First-principles data

Formula	Space group	Functional	Transverse speed of sound in a polycrystal [km/s]	Elastic Debye temperature [K]
Mg3Hf2Zr4In3	P-1	PET-OMAD-S (machine-learned potential)	2.155	260.5
K2SnHfTeSe3	Pm, monoclinic	SevenNet-l3i5 (machine-learned potential)	1.667	176.6